{"formula": "PtCoSi", "sg": "P3m1", "xc": "MACE-MPA-0 (machine-learned potential)", "remark": "without LO-TO splitting", "highest-frequency Γ mode without LO–TO splitting [cm⁻¹]": 375}
{"formula": "α-GeTe", "case": "+1.6% biaxial strain in the (11-20) plane", "xc": "DFT-PBE", "remark": "without LO-TO splitting", "highest-frequency Γ mode without LO–TO splitting [cm⁻¹]": 142, "observed": "unstrained GeTe (rhombohedral, R3m): highest zone-centre phonon 122 cm⁻¹ (A1 mode, Raman)"}
{"formula": "Ga3P2As", "sg": "P3m1", "case": "on the lattice of In3P2As", "xc": "GFN1-xTB (tight binding)", "remark": "without LO-TO splitting", "highest-frequency Γ mode without LO–TO splitting [cm⁻¹]": 260}
{"formula": "wurtzite MgTe", "xc": "PBE+D3(BJ)", "remark": "without LO-TO splitting", "highest-frequency Γ mode without LO–TO splitting [cm⁻¹]": 269}